Simulation summary

With r²SCAN+rVV10, we obtain for the band of the symmetric Si-O stretch of O bonded to C and Si (mixed with the symmetric Si-O stretch of O bonded to two Si; motion of the slab's own bonds; one mode per cell) at the reacting site after the step O-H* + Si(nPr)(OMe)3 → O-Si(OMe)3* + C3H8 on amorphous SiO2 surface carrying 4.1 × 10¹⁴ OH/cm² (1.5 nm² cell) (remark: such values missed their lab check in r2SCAN+rVV10; one small patch, and a learned potential made the glass; the product may have lower forms; less sure, as it couples to atoms that were held) a harmonic wavenumber of 637 cm-1 and a harmonic wavenumber with D in place of H of 622 cm-1.
Calculations on an extra Rh atom in amorphous CaMgSi2O6 (charge 0, mean over cells' lowest sites) with r²SCAN+rVV10 on r²SCAN geometries (remark: not checked against measurements; a learned potential made the glass) yield a solution energy (against bulk Rh) of 2.87 eV and a solution energy (against a free Rh atom) of -2.91 eV.